Calculated properties

| compound | space group | method | result |
|---|---|---|---|
| CrFePt2 intermetallic | I-4m2 | DFT-HSE06 | density of states within about 0.2 eV of the Fermi level 0.383 states/eV per atom; largest spin moment on one atom 3.702 μB |
| MnGa intermetallic | Cmcm | HISS | density of states within about 0.2 eV of the Fermi level 0.386 states/eV per atom; spin polarisation near the Fermi level -41.00 %; largest spin moment on one atom 4.330 μB |